First-principles data

With PBEsol at r²SCAN's lattice, we obtain for B on Si's site next to interstitial Li in diamond cubic Si (Fd-3m) (charge 0, C3v symmetry) an average B–Si bond length (4 bonds of the defect B, 64-site supercell, single k-point) of 2.116 Å and a Li-B bond distance at the defect in the 64-site cell with one k-point of 2.221 Å.